| crystal | symmetry | theory | remark | result |
|---|---|---|---|---|
| tetragonal TaVRu₂ | P4/mmm | r²SCAN | - | average Bader volume of Ta 14.2 Å3; average Bader volume of V 8.9 Å3; average Bader volume of Ru 17.5 Å3 |
| orthorhombic CrAl₂ | Pnma | r²SCAN | - | ħω_p (intraband, unscreened) 3.57 eV; minimum unscreened ħω_p over polarizations 2.15 eV; position of the lowest plasmon resonance 17.32 eV; −ε_1/ε_2 at 633 nm 0.15; solar absorptivity of the opaque material 39 %; luminous transmittance of a 10 nm thick film 22 % |
| Ti2VZnN | P4/mmm | r²SCAN | - | real part of the dielectric function at 633 nm 4.8; imaginary part of the dielectric function at 633 nm 23 |
| tetragonal MgAu₁₄Ga | P4/mmm | r²SCAN | - | atomic volume 17.4 Å^3/atom |
| elpasolite Cs₂NaCeBr₆ | - | r2SCAN+U | - | depth of the other spin channel's band edge below the valence band maximum 1.47 eV; opposite-spin conduction band edge above the CBM 0.88 eV |
| GePH | Cmc21 | HSE06 | - | calculated min. direct gap 2.09 eV; calculated band gap including spin-orbit coupling 1.93 eV |
| cubic Tl₄SrMn₃F₁₂ | Im3̄m | r2SCAN+U | - | conduction-band effective mass 0.57 mₑ |
| trigonal RbKOsF₆ | P312 | r2SCAN shifted to the HSE06 gap | - | ordinary refractive index at 589 nm 1.46; RI at 589 nm (along c) 1.44 |
| orthorhombic YScZr₂N₄ | Imma | r²SCAN | - | reflectance trough wavelength 500 nm; dip reflectance 1 % |
| MgHfPt | P4/nmm | r²SCAN | - | spectral extent of optical hyperbolicity 0.00 eV; interband ε_2 averaged over 800–2500 nm 39 |
| antifluorite Rb2Se | Fm-3m | r2SCAN+rVV10 | - | minimum Rb–Se interatomic distance 3.46 Å |
| monoclinic Sm₃ReO₈ | P2₁/c | r²SCAN | 4f levels left out | calculated min. direct gap 2.20 eV; calculated band gap including spin-orbit coupling 2.07 eV; calculated E_g^dir (with SOC) 2.07 eV |